* CaPb2Br5Cl [Cm]: PET-OMat-S (machine-learned potential) formation energy -1.51 eV/atom
* CaYS2 [P4/mmm]: DFT-HSE06 (remark: doubtful: it includes the strain energy of another functional's geometry) formation energy -2.22 eV/atom
* VNbWC3 [I4mm]: PET-MAD-S 1.6 (machine-learned potential) formation energy -0.34 eV/atom
* Ti3Zn2NiInAl2 [Amm2]: optPBE-vdW formation energy -0.30 eV/atom